{"formula": "ordered Hf0.5Zr0.5Ir", "sg": "Cmcm, No. 63", "xc": "r²SCAN", "ρ [g/cc]": 15.05, "cohesive energy [eV/atom]": 7.61, "D(EF) [per eV per atom]": 0.322}
{"formula": "Ag3Al2O4", "sg": "R-3m", "xc": "r²SCAN", "ρ [g/cc]": 7.15, "energy above the lowest-energy combination of other phases [meV/atom]": 29, "cohesive energy [eV/atom]": 4.93, "D(EF) [per eV per atom]": 0.04}
{"formula": "CaAlCrO4", "sg": "Pnma", "xc": "r²SCAN", "ρ [g/cc]": 4.43, "energy above the lowest-energy combination of other phases [meV/atom]": 21, "cohesive energy [eV/atom]": 5.94}
{"formula": "LiMgAs", "sg": "F-43m", "xc": "r²SCAN", "ρ [g/cc]": 3.01, "energy above the lowest-energy combination of other phases [meV/atom]": -88, "cohesive energy [eV/atom]": 2.95}
{"formula": "TiGeO4", "sg": "Cmcm, No. 63", "xc": "r²SCAN", "ρ [g/cc]": 4.40, "energy above the lowest-energy combination of other phases [meV/atom]": 137, "cohesive energy [eV/atom]": 5.76}
{"formula": "Re5B6", "sg": "P63/mmc, No. 194", "xc": "r²SCAN", "ρ [g/cc]": 14.89, "energy above the lowest-energy combination of other phases [meV/atom]": -2, "cohesive energy [eV/atom]": 7.20, "D(EF) [per eV per atom]": 0.28}
{"formula": "Hf2Zr2Si7P", "sg": "P-1", "xc": "r²SCAN", "ρ [g/cc]": 6.35, "cohesive energy [eV/atom]": 5.65, "D(EF) [per eV per atom]": 0.186}
{"formula": "RbNa2PO4", "sg": "I-42m", "xc": "r²SCAN", "ρ [g/cc]": 3.23, "energy above the lowest-energy combination of other phases [meV/atom]": 2, "cohesive energy [eV/atom]": 4.57}